Simulation summary

* Co3Ru3MoW (space group P-6m2), Rh_{Ru} center, 1 out of 9: DFT-r2SCAN mean density of states in a window of roughly ±0.4 eV centred on EF 0.787 states/eV per atom